Computed values

crystal  space group  case  theory  remark  result
Ta3Au2  #139  (001) slab, 15.2 Å film  PBEsol  -  γ_surf 1.89 J m-2
Sc4PdNi2Cu  R-3m  Zn substituting for Pd, 1 in 4  HSE06  -  density of states N(E) averaged over approximately EF ± 0.4 eV 0.520 states/eV per atom
HfNiAuAl  #164  (10-10) slab, 11.0 Å film  r2SCAN  -  electron work function 3.93 eV
Ba2Ca7  #162  (0001) slab, 9.7 Å film  LDA  -  density of states N(E) averaged over approximately EF ± 0.2 eV 1.797 states/eV per atom
Sr5Ga2  #15  (100) slab, 9.0 Å film  PBEsol  -  density of states N(E) averaged over approximately EF ± 0.2 eV 1.124 states/eV per atom
Hf3Zr3TiN7  #107  carbon replacing nitrogen (CN) (site 5 of 7), 14.3% C  HSE06  -  density of states N(E) averaged over approximately EF ± 0.4 eV 0.274 states/eV per atom
Ba3CaGe2O8  P-3m1  H substituting for O (2-fold site), 1 in 16  GW (G0W0@r²SCAN)  -  calculated largest energy gap near the Fermi level 3.390 eV; calculated HOMO-LUMO energy gap ΔEHL 2.432 eV
CrAu6In  #123  cobalt replacing chromium (CoCr), 1 in 4  r²SCAN+rVV10  not the ground state  density of states N(E) averaged over approximately EF ± 0.4 eV 0.354 states/eV per atom; spin polarization near EF 4.86 %; net μ_spin per cell 14.73 Bohr magnetons; largest atomic spin magnetic moment 3.979 Bohr magnetons
RbMgAuTe2  C2/m  neutral Rb vacancy, 30-atom cell  r2SCAN  -  mean outward NN displacement Δr around the defect 0.029 angstrom; largest host-atom relaxation distance 0.483 angstrom
Fe4PtPd2Ni3  #99  -  PBEsol  -  magnetic moment per atom 1.37 Bohr magnetons per atom
Y3Sc2SiTe5  #12  -  PBEsol  -  formation energy from the elements -1.26 eV atom⁻¹
Y2InN  #63  (110) slab, 10.3 Å film  LDA  -  electron work function 2.45 eV
rock-salt scandium monoselenide  -  (110) slab, 21.0 Å film  HISS  -  density of states N(E) averaged over approximately EF ± 0.2 eV 0.477 states/eV per atom
MoIr2  #62  (100) slab, 9.5 Å film  MACE-MPA-0 (machine-learned potential)  -  γ_surf 2.84 J m-2
Cs2NH5  #8  -  HSE06  -  cell length a 10.41 angstrom; lattice constant b 4.475 angstrom; c lattice constant 7.400 angstrom; mass density 2.769 g/cc; mean nearest-neighbor separation 1.786 angstrom; conventional-cell β 97.63 deg
LaCrAs2  #166  (11-20) slab, 4.0 Å film  r2SCAN  -  γ_surf 0.96 J m-2